DFT results

Compound & Symmetry & System & Theory & Result \\
\hline
cubic Ti₃AlN₄ & Pm3̄m & Al(2p) photoemission peak, reference: aluminium, in space group 225 & r²SCAN & binding energy from the Fermi level 75.59 eV; binding energy shift 2.89 eV; initial state part of the shift 2.01 eV; screening part of the shift 0.88 eV \\
MnCu7 & Fm-3m & Cu 2p core level, reference: copper, in space group 225 & r²SCAN & binding energy from the Fermi level 932.93 eV; binding energy shift 0.23 eV; initial state part of the shift 0.21 eV; screening part of the shift 0.02 eV \\
cubic PdAsS & P2₁3 & As(3d) photoemission peak, reference: arsenic, in space group 166 & r²SCAN & binding energy from the Fermi level 41.30 eV; binding energy shift -0.40 eV; initial state part of the shift -0.16 eV; screening part of the shift -0.23 eV \\
AlB2-type NbB2 & P6/mmm & B 1s core level & HSE & binding energy from the Fermi level 188.83 eV \\
trigonal Pd₁₂Sr₂P₇ & P3̄ & Sr(3d) photoemission peak, reference: strontium, in space group 225 & r²SCAN & binding energy from the Fermi level 132.54 eV; binding energy shift -1.66 eV; initial state part of the shift -1.98 eV; screening part of the shift 0.31 eV \\
cubic Ga₄As₃N & P4̄3m & Ga(2p) photoemission peak, reference: gallium, in space group 64 & r²SCAN & binding energy from the Fermi level 1116.55 eV; binding energy shift 0.15 eV; initial state part of the shift -0.29 eV; screening part of the shift 0.44 eV \\
Y2Pt2Sn & C2/c & Y 3d core level, reference: yttrium, in space group 194 & r²SCAN & binding energy from the Fermi level 156.37 eV; binding energy shift 0.57 eV; initial state part of the shift 0.33 eV; screening part of the shift 0.24 eV \\
monoclinic TiCu₂Te₃ & C2/m & Cu(2p) photoemission peak, reference: copper, in space group 225 & r²SCAN & binding energy from the Fermi level 933.10 eV; binding energy shift 0.40 eV; initial state part of the shift -0.10 eV; screening part of the shift 0.50 eV \\